First-principles data

crystal	space group	system	functional	remark	result	measured
Sc2RhIn	P4/mmm	(102) surface	r²SCAN	-	work function 3.75 eV	-
NbSeS	Pnnm	(010) surface	r2SCAN+rVV10	-	work function 5.82 eV	-
HgCd4Ga2Se8	P2	-	r2SCAN+rVV10	-	heat of formation -0.64 eV atom⁻¹	-
orthorhombic magnesium orthogermanate (Mg₂GeO₄)	Imma	-	HSE06	-	calculated Eg 4.93 eV	Mg2GeO4 (spinel, Fd-3m): optical gap = 5.1 eV (film, spectroscopic ellipsometry)
Cu2Al2TeS3	C2	-	derived from HSE06, and from the study of doping limits (r2SCAN+rVV10, against HSE06's band edges)	-	separation of the n-type and p-type Fermi-level pinning energies 1.10 eV	-
half-Heusler MnNiAs	-	-	r²SCAN	-	mean atomic volume 14.7 Å3/atom	-
Pt3Te8	R-3	(10-10) surface	RPBE	relaxed again to a volume 8% larger than its try's	DFT-RPBE adsorption energy E_ads of H 0.086 eV; energy of adsorption of CO (GGA-RPBE) -0.31 eV; E_ads(H) − E_ads(CO) (RPBE) 0.39 eV	-
tetragonal B1 Be15 P32 Sn16	P4̄	(111) surface	r²SCAN	-	specific surface energy 0.90 J/m2	-
CdZnSe2	P-4m2	(210) surface	r²SCAN	-	specific surface energy 0.49 J/m2	-
PbZrO3	R-3	-	HSE06	-	calculated Eg 3.87 eV	-
cubic Hg3 S4 Zn1	P4̄3m	-	r2SCAN+rVV10	-	mean atomic volume 23.9 Å3/atom	-
tetragonal Cd2 Cu1 Ga1 S4	I4̄2m	neutral V_Cu, Cu-rich	r²SCAN	-	defect formation energy 0.82 eV	-
Ti53CdC27N27	P1	-	r²SCAN	-	density 5.23 g/cm³; energy relative to the most stable decomposition products 49 meV atom⁻¹; E_coh per atom 6.85 eV atom⁻¹; D(EF) 0.31 per eV per atom	-
orthorhombic Ce1 Ga1 Rh1	Pnma	-	r²SCAN	the magnetic order is undecided	magnetic moment 0.30 μB per atom	-
monoclinic B1 K3 P2	C2/c	-	r²SCAN	-	shear modulus μ 9 GPa; Young's modulus E 23 GPa	-
hexagonal Pt2 Y1 Zn3	P6/mmm	(101̄0) surface	r²SCAN	-	specific surface energy 1.41 J/m2	-
NbFeB	P-62m	-	r²SCAN	-	ΔE for the lowest-energy site swap of two unlike atoms 3.15 eV	-
tetragonal Ag2 Ba1 Mg9	I4₁/amd	-	r²SCAN	-	calculated Eg 0.00 eV	-
monoclinic In31 Mo1 S16 Sn16	P2	-	r2SCAN+rVV10	-	heat of formation -0.25 eV atom⁻¹	-
AlV3O9	C2/c	(100) surface, on: cation, u: V 0.5	r2SCAN+U with 0.5 eV on V	with the H2O split	E_ads(H₂O) on a metal or metalloid ion -1.70 eV	-
Pd4ZnSi	Pnma	(001) surface	RPBE	-	specific surface energy 1.09 J/m2	-
tetragonal Be15 Ga1 P32 Sn16	P4̄	(101) surface	r²SCAN	-	specific surface energy 0.93 J/m2	-
rhombohedral Nb6 Ni7	R3̄m	(0001) surface	RPBE	-	energy of adsorption of CO (GGA-RPBE) -2.00 eV	-
monoclinic Ba2 Se4 Ti1	P2₁/m	-	HSEsol	-	magnetic moment 0.00 μB per atom	-